crystal  case  theory  remark  ΔE for moving the solute from an interstitial site in bulk RuAl to the segregation site (negative = downhill) [eV]
nitrogen atom in an interstitial hole at the Σ5 (310)[001] symmetric tilt coincidence-site-lattice boundary in CsCl-structure RuAl  lowest-energy interstitial site, one solute atom per 0.84 nm²  r²SCAN  not checked against measurements  -0.66